DFT results

Compound, Space group, Functional, Result
chalcopyrite Ga₂SbAs, -, r2SCAN+rVV10 and r2SCAN, elastic stiffness constant C11 103 GPa; elastic stiffness constant C12 45.4 GPa; elastic stiffness constant C13 45.8 GPa; elastic stiffness constant C33 102 GPa; elastic stiffness constant C44 51.8 GPa; elastic stiffness constant C66 51.3 GPa
BeZnTe₂, Cm, r2SCAN+rVV10 and r2SCAN, elastic stiffness constant C11 111 GPa; elastic stiffness constant C12 25.1 GPa; elastic stiffness constant C13 33.1 GPa; elastic stiffness constant C22 104 GPa; elastic stiffness constant C23 38.5 GPa; elastic stiffness constant C33 100 GPa